Al1 N1, defect pair of a Ga atom occupying an Al lattice site and a vacant N site (GaAl–VN), charge 0, spin 1/2, about C1 symmetry, nucleus: Al with 3 N at 1.88 to 1.91 Å, 3.09 Å from the atom with the most spin
functional: r2SCAN on HSE06 geometries
remark: the isotropic part lacks core polarization
²⁷Al isotropic hyperfine coupling constant: 117 MHz
²⁷Al dipolar hyperfine coupling b (A∥ = a_iso + 2b): 9.51 MHz

sapphire (Al2O3), defect pair of a C atom occupying an Al lattice site and a Ga atom occupying an Al lattice site (CAl–GaAl), charge +2, spin 1/2, about C1 symmetry, nucleus: Al with 5 O at 1.80 to 1.94 Å, 1.88 Å from the atom with the most spin
functional: PBEsol on HSE06 geometries
remark: the isotropic part lacks core polarization
²⁷Al isotropic hyperfine coupling constant: -14.9 MHz
²⁷Al dipolar hyperfine coupling b (A∥ = a_iso + 2b): 0.80 MHz